Calculated properties

La2PtAl3 (R-3m), Pb-for-Al substitution, 1/12 substitution | rev-vdW-DF2 | density of states within about 0.4 eV of the Fermi energy 0.612 states/eV per atom